formula; symmetry; system; method; remark; result
scheelite HfGeO₄; -; -; HSE06; -; "calculated E_g^dir 6.40 eV; calculated band gap with SOC 6.24 eV"
FeZrP; Pnma, No. 62; -; r2SCAN+rVV10; -; "largest local moment 2.28 Bohr magnetons; net magnetization 0.00 T; abs(P(E_F)) 0.00 %; energy advantage of parallel spin alignment over the best alternative arrangement -77 meV per magnetic atom"
Ga2AlN3; Cmc21; -; a fit to the RPA's screening (on r2SCAN's bands); -; range-separation parameter of the model dielectric function 1.41 Å⁻¹
Ru₃LaB₂; P6/mmm, No. 191; (112̄1) slab; r2SCAN; -; surface formation energy 1.9 J m⁻²
Sc2Hf3N4; P-3m1; dilute Mn solute; r2SCAN; -; "Mn solution enthalpy 1.24 eV; E_sol(Mn) at the solubility limit 1.47 eV; lattice volume change per dissolved manganese atom -5.4 Å3"
Zr₇RhSr₈O₂₄; P1̄, No. 2; (023̄) slab; r2SCAN; -; surface formation energy 1.4 J m⁻²
AgTb₂Si₃; Fmmm, No. 69; -; r2SCAN; 4f moments left out; net magnetic moment μ 0.0 μ_B/atom
HfPu₆O₁₂; R3̄, No. 148; -; r2SCAN; -; bulk modulus K 162 GPa